| Formula | Space group | Method | Remark | Energy of mixing from In2Te5 and Ga2Te5 in the Cc structure [meV/atom] |
|---|---|---|---|---|
| InGaTe5 | Cmc21 | PET-MAD-S 1.6+D3(BJ) (machine-learned potential) | doubtful | 7.939 |
| monoclinic ordered In1.5Ga0.5Te5 | Cm | SCAN | doubtful: it includes the strain energy of another functional's geometry | 1.938 |
| InGa3Te10 | Cm | LDA | doubtful: it includes the strain energy of another functional's geometry | 3.225 |